Simulation summary

At the r2SCAN+rVV10 level, a Cl atom (in Cl4Ta; bonded to Ta, and to Hf of the surface) of the adsorbed product of the step O-H* + TaCl5 → O-TaCl4* + HCl on surface-hydroxylated m-HfO2(001) (7.6 OH_br/nm²) (coverage 0.95 per nm²) (remark: the product may have lower forms) shows a bonded Cl–Ta distance of 2.47 Å, a Cl–Hf(surf) bond length of 2.73 Å and a height along the surface normal, measured from the adsorbate-free slab's topmost heavy atom of 1.2 Å.